{"formula": "single-layer GaS/TiN(100) interface", "xc": "r2SCAN+rVV10 with HSE06 band edges", "remark": "this method failed a lab check: a barrier's change between two contacts, against spectra", "n-type Schottky barrier height [eV]": 0.254, "p-type Schottky barrier height [eV]": 3.02}
{"formula": "Cmcm BaPd(010) on F-43m SiC(110)", "xc": "r2SCAN+rVV10 with HSE06 band edges", "remark": "this method failed a lab check: a barrier's change between two metals on one substrate", "n-type Schottky barrier height [eV]": 0.232, "p-type Schottky barrier height [eV]": 1.99}
{"formula": "WS₂(0001)/Cu₃VS₄(110)", "xc": "r2SCAN+rVV10 with HSE06 band edges", "valence-band edge of WS₂ above that of Cu₃VS₄ [eV]": -0.400, "conduction-band edge of WS₂ above that of Cu₃VS₄ [eV]": -0.897}
{"formula": "Ag₃AsSe₃(11-20)/Ba₂HfS₄(110)", "xc": "r2SCAN+rVV10 with HSE06 band edges", "valence-band edge of Ag₃AsSe₃ above that of Ba₂HfS₄ [eV]": 1.10, "conduction-band edge of Ag₃AsSe₃ above that of Ba₂HfS₄ [eV]": 0.823}
{"formula": "BaZrO₃(110)/SrBiO₃(010)", "xc": "r2SCAN+rVV10 with HSE06 band edges", "valence-band edge of BaZrO₃ above that of SrBiO₃ [eV]": -1.63, "conduction-band edge of BaZrO₃ above that of SrBiO₃ [eV]": 1.96}
{"formula": "CoSi₂(110) on a SrBi₂Ta₂O₉(100) substrate", "xc": "r2SCAN+rVV10 with HSE06 band edges", "remark": "this method failed a lab check: a barrier's change between two metals on one substrate", "n-type Schottky barrier height [eV]": 0.770, "p-type Schottky barrier height [eV]": 2.97}
{"formula": "MgAl₂O₄(111) on top of Ca₂SnO₄(010)", "xc": "r2SCAN+rVV10", "work of separation [J/m^2]": 2.85, "smallest cross-interface atomic separation [Å]": 1.69, "potential step due to the interface dipole [eV]": -1.85}
{"formula": "LaGa₂(10-12) on top of cubic SrZrO₃(100), coincidence cell 2", "xc": "r2SCAN+rVV10", "smallest cross-interface atomic separation [Å]": 2.51, "potential step due to the interface dipole [eV]": 0.548}